Simulation summary

## Si₃Ge₂Sn (I-4m2, no. 119), substitutional arsenic impurity at the tin site (As(Sn)), 20% As-doped
r2SCAN meta-GGA results
lattice constant a: 4.008 Å
lattice constant c: 17.03 Å
mean distance from the doped site to its 4 nearest neighbours: 2.494 Å
change in volume per atom: -1.348 %

## Cu₂In₃ (P-3m1, no. 164), neutral copper-site vacancy (V(Cu)), periodic cell with 30 atoms
r2SCAN meta-GGA results
density of states within about 0.4 eV of the Fermi level: 0.340 states/eV per atom